wurtzite AlN(0001) sandwiched between short-circuited Ru(0001) electrodes, N = 16 cation planes, hexagonal close-packed Ru strained to the film, sharp interfaces, monodomain | HSE06 band edges on the r2SCAN+rVV10 line-up (remark: this method missed its lab check; sensitive to the k-mesh) | electron barrier (interface that the polarization points away from) 3.15 eV | electron barrier (interface that the polarization points toward) 3.27 eV | hole barrier (interface that the polarization points away from) 2.52 eV | hole barrier (interface that the polarization points toward) 2.40 eV
rutile SnO2 [P4_2/mnm], Al_Sn defect, M_tot = 1 μ_B at q = 0, M_tot = 0 μ_B at q = -1 | DD-r2SCAN (remark: such values missed their lab check) | emission width at 0 K (electron capture at charge 0) 0.56 eV
monoclinic ZrO2 [P2_1/c], vacant O lattice site, threefold-coordinated O site, neutral charge state, defect concentration 1×10²⁰ cm⁻³, directionally averaged | r2SCAN + T-matrix and Boltzmann transport (remark: this method missed its lab check; the change in the bonds probably reaches beyond the atoms calculated; the host's anharmonic force constants fit less well than usual; a lower structure may have been missed; this charge state may not be the stable one) | lattice thermal conductivity at 300 K (free paths limited by boundaries to 20 nm) 4.82 W/(m K) | lattice thermal conductivity at 300 K (free paths limited by boundaries to 100 nm) 6.89 W/(m K) | lattice thermal conductivity at 300 K (free paths limited by boundaries to 1000 nm) 8.91 W/(m K)
Ge vacancy near the HfO2/Ge(001) interface, at a depth of 1.8 Å in the Ge from interface 1, between its upper (001) surface and HfO2, site bound to 4 Ge | HISS (remark: one site in one model; a metastable level in HSE06; includes a wider rearrangement of the stack; not converged with the cell's size; the same calculation in HSE06 missed its lab check) | transition level above valence band of Ge (0/-1) 0.27 eV | transition level above valence band of Ge (-1/-2) 0.62 eV
Cl_1 on Rh(100) | transition-state theory on RPBE with r2SCAN+rVV10's prefactor (remark: the same calculation in r2SCAN+rVV10 missed its lab check on barriers) | rate per path of hopping in the easiest direction (25 °C) 5.2e+10 s⁻¹
gallium aluminum arsenide Ga7AlAs8 [F-43m], Au_Al defect, ordered phase of the alloy | r2SCAN with HSE06 band edges (remark: such peaks were too low in GaN) | emission peak if radiative (hole capture at charge -2) 0.84 eV
ZrO2 (polar orthorhombic Pca2₁) doped with In on 6.25% of the cation sublattice and charge-balanced by vacancies on 1.56% of O sites, (111) film with εxx = εyy = 0% in the film plane, one Zr30In2O63 SQS supercell, all polar units switched together via the tetragonal phase | r2SCAN+rVV10 (remark: this method missed its lab check; real films switch at far lower fields) | intrinsic coercive field from the path's steepest slope (forward) 8.0 MV/cm | intrinsic coercive field from the path's steepest slope (backward) 8.6 MV/cm
amorphous In-Zn mixed oxide with a molar In-to-Zn ratio of 2:1, In atom (bonded to 5 O and 1 H; to 5 O without the defect; 2.15 Å from the defect) at two interstitial H from a split H2 (charge 0; as one H on metal and a hydroxyl; the metals nearest to either H are Zn at 1.7 Å, In at 2.1 Å, In at 2.6 Å, In at 2.8 Å and In at 2.9 Å) | HSE06 on r2SCAN geometries (remark: such values missed their lab check, which had only other elements; a learned potential made the glass) | quadrupole coupling C_Q of ¹¹⁵In 162 MHz
reaction Ni(Me-amd)2* → Ni(Me-amd)* + Me-amd* on Al-terminated NiAl(100), Me-amd: N,N'-dimethylacetamidinate | RPBE//rev-vdW-DF2 | activation barrier from the adsorbed reactant 0.33 eV | energy of the transition state relative to the gas-phase reactant -3.31 eV
amorphous In-Ga mixed oxide with a molar In-to-Ga ratio of 1:5, O atom (bonded to 3 Ga; 2.84 Å from the defect) at interstitial H (charge -1; as H on metal; nearest metals Ga at 1.5 Å, Ga at 2.7 Å, Ga at 2.9 Å, In at 3.2 Å and Ga at 3.3 Å) | r²SCAN (remark: not checked against measurements; a learned potential made the glass; usually not the lowest form at this charge; includes a lasting rearrangement of the glass; without the cell's charged background, about 0.2 eV higher per unit of positive charge; with the core hole its sign may differ) | initial-state O 1s binding-energy shift (relative to its element's mean in the defect-free film) 0.00 eV | initial-state O 1s binding-energy shift (relative to the same atom without the defect) -0.10 eV
amorphous In-Ga-Zn oxide (In:Ga:Zn = 3:2:1), O atom (neighbours In at 2.01 Å (which has 5 O), In at 2.11 Å (5 O), In at 2.19 Å (5 O); 2.63 Å from the defect) at an O vacancy (charge +2; the missing O was bonded to 3 In and 1 Ga; nearest metals In at 2.3 Å, In at 2.4 Å, Ga at 2.4 Å, In at 2.5 Å and Ga at 3.7 Å) | r²SCAN (remark: such values missed their lab check; a learned potential made the glass) | quadrupole coupling C_Q of ¹⁷O -4.00 MHz | field-gradient asymmetry η 0.84
amorphous InGaZnO4, O atom (bonded to 1 Ga and 2 Zn; to 1 In, 1 Ga and 1 Zn without the defect; 2.12 Å from the defect) at an O vacancy (charge +2; the missing O was bonded to 1 In and 2 Zn; nearest metals Zn at 2.0 Å, In at 2.2 Å, Zn at 2.4 Å, Ga at 2.7 Å and Ga at 2.7 Å) | LAK on r2SCAN geometries (remark: such values missed their lab check; a learned potential made the glass) | quadrupole coupling C_Q of ¹⁷O 5.14 MHz
4H-SiC [P6_3mc], Ir_i defect, 4H polytype, charge +2, spin 1/2, about Cs symmetry, nucleus: Ir with 6 C at 2.17 to 2.36 Å and 5 Si at 2.18 to 2.63 Å, part of the defect and with the most spin | PBEsol on HSE06 geometries (remark: this charge is never the stable one; sensitive to the k-mesh) | net spin on the atom (in its Voronoi cell) 0.369 electrons
germanium (100) surface in the 2×1 reconstruction with one bromine atom at each end of every dimer, etch step (*Ge)2GeBr2 + HCl(g) → (*Ge)GeBr2Cl + *GeH (HCl breaking the Ge-Ge back bond; once the site has reacted with 1 Br2), A_cell = 1.28 nm² | RPBE//r2SCAN+rVV10 (remark: not checked against measurements; includes the strain of a crowded layer; one ligand starts as a bridge to another atom) | adsorption energy before reaction (negative if bound) 0.08 eV
ZrSiO4 [I4_1/amd], V_O–Y_Zr center, net charge -1 e | r²SCAN (remark: such values missed their lab check; the frozen core may make Si's shifts 10 to 20% too large) | initial-state Si 2p binding-energy shift from the perfect crystal (one atom 2.4 Å from the defect's centre) -0.89 eV | initial-state Si 2p binding-energy shift from the perfect crystal (one atom 3.0 Å from the defect's centre) -0.41 eV
aqueous cleavage of the Si-H bond of Si-H at a corner of a ten-atom cage cut from silicon and capped with H, as on a (111) face (a cluster model of silicon) by F⁻ with NH4⁺, 1 M pre-complexed etchant, +3 explicit H2O, associative route | ωB97M-V/C-PCM//B3LYP-D4 (remark: this method missed its lab check) | Gibbs energy barrier at 25 °C (largest rise from the reactants or any minimum reached first) 137.6 kJ/mol | log10 of the Eyring rate per bond in s⁻¹ (25 °C, 1 mol/L of preassociated etchant) -11.3
a free-standing (001) film of 6 cation layers cut from monoclinic (P21/c) ZrO2, 2×1 cell, bare, doped with 2 Sc for Zr and 1 O vacancy per 54 Å² cell, dopants in the outermost cation layer | one-shot HSE06 on r2SCAN+rVV10 orbitals and geometries (remark: not checked against measurements) | solution energy (taking up bixbyite Sc2O3 and giving off monoclinic ZrO2) 0.018 eV per Sc
polar orthorhombic HfO2 (Pca2₁) with C on 1.56% of anion sites, charge-compensated by vacancies on 1.56% of O sites, σ = 0, Hf32CO62 supercell | r2SCAN+rVV10 (remark: not checked against measurements) | Hill bulk modulus 230 GPa | Hill shear modulus 113 GPa
titanium silicide TiSi [Pnma], vacancy-mediated Mo diffusion, Ti-site substitution plus Ti vacancy, b < c < a cell convention | r²SCAN | Bader charge of Mo (in the lowest state) 0.27 e | magnetic moment of Mo (in the lowest state) 0 μB | relaxation volume (in the lowest state) -4.8 Å³ | shortest Mo-Si distance (in the lowest state) 2.53 Å | shortest Mo-Ti distance (in the lowest state) 3.20 Å
single Mg adatom on θ-TaN(0001), with a full layer of NH in the places of the next N | rev-vdW-DF2 (remark: the same calculation in r2SCAN+rVV10 missed its lab check on barriers; an idealized termination) | hopping diffusion barrier in the easiest direction 0.629 eV
perfect crystal of hcp Ru, tensile test along the (10-13) normal at 0 K with fixed in-plane lattice parameters and no shear, slip prevented by using the smallest cell, tension taken as positive | PBEsol | normal stress (at 13.5% strain) 41.6 GPa | normal stress (at 15% strain) 39.8 GPa | normal stress (at 18% strain) 37.4 GPa | normal stress (at 21% strain) 36.0 GPa
hexagonal La2O3, Ge_La defect, M_tot = 0 μ_B at q = +1, M_tot = 1 μ_B at q = 0 | r²SCAN (remark: one charge is never the lowest (negative U); such energies were too low in their lab check) | vertical photoionization energy (electron release from charge 0) 2.90 eV
the aqueous cleavage of the Si-N bond of Si(NH2)F2-N(SiH3)2 (a cluster model of silicon nitride) by HF2⁻ with NH4⁺, 3 further explicit waters, etchant at 1 mol/L, its parts already together, associative path | PBE0-D3(BJ)/SMD//B3LYP-D4 (remark: this method missed its lab check; the change with temperature is unreliable; probably overstates the barrier, as another protonated group would leave first; ωB97M-V's Si-N barriers are far below those from measured etch rates) | log10 of the Eyring rate per bond in s⁻¹ (80 °C, 1 mol/L of preassociated etchant) 5.6
Al3Ir [P63/mmc], free-standing 0.98 nm diameter [0001] nanowire, 38 atoms per repeat, as Al28Ir10 | r²SCAN (remark: partly reconstructed from the ideal cut; magnetic here, unlike the bulk, perhaps spuriously) | mean change in bond length on relaxing from the ideal cut -0.3 % | largest distance between nuclei across the wire 8.4 Å